First-principles data

compound & space group & system & functional & remark & static k value \\
\hline
La₄Ti₃O₁₂ & R3̄ & +0.75% biaxial strain in the (0001) plane & DFT (PBEsol) & - & 65.5 \\
Ba₄TeSeH₄ & Cmmm & - & DFT (r2SCAN) & - & 13.8 \\
LiCu₂VSe₃S & Cm & - & DFT-LDA & doubtful & 7.5 \\
Cs₂Li₂Cd₂Te₃Se & C2 & - & DFT (PBEsol) & - & 11.0 \\
Ba2Bi2O5 & P21/c & - & r2SCAN+D4 & - & 39.7 \\
YSbO₄ & I4₁/amd & - & r2SCAN+D3(BJ)-ATM & - & 11.6 \\
InGaZnO4 & R3m & -0.75% uniaxial strain along [1-100] & DFT (r2SCAN) & - & 10.6 \\
barium metaplumbate (BaPbO₃) & R3̄ & - & DFT (PBEsol) & - & 15.4 \\
La₄Se₃SCl₄ & Pm & +2.4% biaxial strain in the (001) plane & DFT (r2SCAN) & - & 22.7 \\
Na₂PbI₄ & Cmmm & +1.2% biaxial strain in the (001) plane & DFT (r2SCAN) & - & 10.3 \\
tetragonal SiS2 & I-42d & +3.38% shear strain between [110] and [001] & DFT (PBEsol) & - & 7.9 \\
radium oxide (RaO) & P6₃/mmc & - & DFT (r2SCAN) & - & 25.5 \\
CsH2P & Cm & - & DFT (r2SCAN) & - & 9.3 \\
MgSbSe₂I & C2/m & -0.8% uniaxial strain along [100] & DFT (r2SCAN) & - & 23.3 \\
cesium dichloroiodide (CsICl₂) & R3̄m & - & DFT (r2SCAN) & - & 7.8 \\
CsAuO2 & Cmcm & - & DFT (r2SCAN) & - & 6.3 \\
K₄IBrCl₂F₄ & Amm2 & -3% biaxial strain in the (001) plane & DFT (r2SCAN) & - & 6.4 \\
Ra2ZrSnO6 & Fm-3m & +2% biaxial strain in the (001) plane & DFT (PBEsol) & - & 29.2 \\
Be₂Zn₃Se₅ & R3m & - & DFT (r2SCAN) & - & 8.7 \\
Ba₂PtH₄ & I4/mmm & - & BLYP+D3(BJ)-ATM & - & 14.1 \\
Ru₃As₇P₅ & P1 & +1% uniaxial strain along [010] & DFT (PBEsol) & doubtful & 26.0 \\
KNaZn₂P₂ & P3̄m1 & - & DFT (PBEsol) & doubtful & 13.3 \\
Sr3CaZn2N3Cl3 & Cm & - & DFT (PBEsol) & - & 12.2 \\
CaCdZn2S4 & Amm2 & +0.75% uniaxial strain along [100] & DFT (r2SCAN) & - & 8.6 \\
Ca₅TeSe₄ & Immm & at 0.5 GPa & DFT (r2SCAN) & - & 11.4 \\
BeCN2 & I-4m2 & - & DFT-LDA & - & 6.4 \\
Mg₂Cd₂SSe₃ & P3m1 & -1% biaxial strain in the (11-20) plane & DFT (r2SCAN) & - & 7.9 \\
KLuRuH₆ & F4̄3m & - & DFT (r2SCAN) & - & 22.7 \\
Cs₂SrMg₂S₄ & C2/m & - & r2SCAN+D3(BJ)-ATM & - & 7.9 \\
ZnCN2 & R-3m & - & DFT (r2SCAN) & - & 16.2 \\
TeSe₃O₁₂ & P2 & +4.5% shear strain between [001] and [010] & DFT (PBEsol) & doubtful & 14.3 \\
NaYRuH₆ & F4̄3m & - & N12 & - & 12.4 \\